First-principles data

Crystal & Symmetry & System & Functional & Remark & Energy of formation [eV] \\
\hline
N2TiZn & I-42d & neutral Zn-on-N antisite (Zn_{N}), supercell size: 40 atoms, reference: pure elements & DFT (PBEsol) & - & 5.5 \\
ordered Zr1.5Ti0.5CSn & P3m1 & neutral Zr-site vacancy (V_{Zr}) (site 2 of 3), supercell size: 32 atoms, reference: pure elements & DFT (LDA) & doubtful: it includes the strain energy of another functional's geometry & 4.7 \\